Calculated properties

first-order saddle point on the gas-phase ligand-exchange pathway from SiF4 + AlH(CH3)2 to SiHF3 + Al(CH3)2F, singlet channel, step 1 out of 2 by ωB97X-D3(BJ) → imag. freq. (abs. value) 67 cm^-1, sum of Hirshfeld charges on the atoms of the first reactant 0.08 e
SiMe4 adsorbed on AlN(0001), with NH2 on three in four of the top Al atoms and NH3 on the rest, molecularly adsorbed at 1.00 per nm² by HSE06-D3//r2SCAN+rVV10 (remark: not checked against measurements; the slab has an unscreened polarization field) → E_slab+ads − E_slab − E_ads,free -0.40 eV
the gas-phase dissociative ionization e⁻ + NbCl → Nb⁺ + Cl + 2 e⁻ by PBE0-D3(BJ)//ωB97X-D3(BJ) (remark: not checked against measurements; an atom's spin-orbit lowering may be too small) → thermochemical onset at 0 K 11.33 eV
gaseous ReOF3, name: trifluorooxorhenium by ωB97M-V//ωB97X-D3(BJ) (remark: the singlet is spin-contaminated, so the true gap may differ much) → electronic energy of the singlet state with respect to the triplet state 0.21 eV
a-In–Ga–Zn–O with cation ratio In:Ga:Zn = 1:1:2, O atom (bonded to 1 In and 3 Ga at 1.82 to 2.50 Å), melt-quench model no. 4, without defects by DFT-r2SCAN (remark: such values missed their lab check; a learned potential made the glass) → ¹⁷O NMR quadrupolar coupling parameter C_Q -3.35 MHz, EFG asymmetry parameter η 0.68
gaseous CNMe⁺, doublet, cation of: methyl isocyanide by ωB97X-D3(BJ) → minimum bond length d_min(C–N) 1.134 Å, maximum C–N bond length 1.451 Å, carbon–hydrogen bond length 1.090 Å
m-ZrO2 (space group P21/c) with substitutional La at 3.12% of cation sites and Cl at 1.56% of anion sites, fully relaxed, single Zr31LaO63Cl SQS by DFT-PBEsol (remark: not checked against measurements) → pseudocubic lattice parameter, shortest axis 5.154 Å, length of the middle pseudocubic axis 5.259 Å, longest pseudocubic lattice parameter 5.287 Å
fluorine-terminated m-HfO2(-111) with a F surface density of 18.3 nm⁻², ligand transfer F* + SiCl4 → Cl* + SiFCl3, which hands Cl to a top Hf atom (originally bonded to 5 F and 3 O), 1.31 nm² slab cell by transition-state theory on HSE06-D3(BJ)//r2SCAN+rVV10 (remark: r2SCAN+rVV10 missed its lab check on barriers; the starting site has a lower form; the surface is metastable, as it has a lower form) → log10 of the gas-surface reaction rate per open site in s⁻¹ at 1 Torr and 150 °C, gas phase as the initial state -7.5, log10 of the gas-surface reaction rate per open site in s⁻¹ at 1 Torr and 250 °C, gas phase as the initial state -5.9, log10 of the gas-surface reaction rate per open site in s⁻¹ at 1 Torr and 350 °C, gas phase as the initial state -4.9, log10 of the kinetic constant in s⁻¹ for the adsorbed molecule passing over the barrier at 150 °C -2.8, log10 of the kinetic constant in s⁻¹ for the adsorbed molecule passing over the barrier at 250 °C -0.2, log10 of the kinetic constant in s⁻¹ for the adsorbed molecule passing over the barrier at 350 °C 1.6
N-substituted m-phase Hf0.5Zr0.5O2 (P21/c) with an anion-site N fraction of 3.12% and a compensating O-vacancy fraction of 1.56%, fully relaxed, single Hf16Zr16O61N2 SQS by DFT-PBEsol (remark: not checked against measurements) → orientationally averaged ε_∞ 5.21
a-In–Ga–Zn–O with cation ratio In:Ga:Zn = 1:3:6, In atom (neighbours O at 2.08, 2.15, 2.17, 2.17 and 2.25 Å; nearest metal Zn at 3.04 Å; 5.01 Å from the defect) at an O vacancy (charge +1; the missing O was bonded to 1 In and 2 Zn; nearest metals In at 2.0 Å, Zn at 2.5 Å, Zn at 2.9 Å, Zn at 2.9 Å and Zn at 3.0 Å) by DFT-r2SCAN (remark: not checked against measurements; a learned potential made the glass; it may ionize in a larger cell; this method's Ga and In couplings were 30 to 70% too small in two measured radicals; the isotropic part lacks core polarization; this form is never the stable one in HSE06) → A_iso(¹¹⁵In) 266 MHz, A_min(¹¹⁵In) (hyperfine principal value of smallest magnitude) 260 MHz, middle eigenvalue of the In-115 hyperfine matrix (ordered by magnitude) 260 MHz, ¹¹⁵In HFCC (largest-magnitude principal component) 279 MHz
W solute at the Σ5(310)[001] STGB in bcc Mo, 0.78 nm² per solute atom by DFT-r2SCAN (remark: not checked against measurements) → free-surface segregation energy, ΔE_seg^FS, relative to substitutional solute in bulk Mo, for the lowest-energy site on either fracture surface (negative = segregation favored) 0.00 eV
gas-phase ion-pair formation e⁻ + Sn(OH)(acac) → Sn(OH)⁺ + acac⁻ + e⁻, acac: acetylacetonato by ωB97M-V//ωB97X-D3(BJ) (remark: not checked against measurements) → thermochemical onset at 0 K 7.88 eV